First-principles data

Zn$_{2}$HfSiO$_{6}$ (R3) by DFT (PBEsol) -> E$_{mix}$ (ref. ZnHfO$_{3}$ and ZnSiO$_{3}$, both R3c) -12.54 meV/atom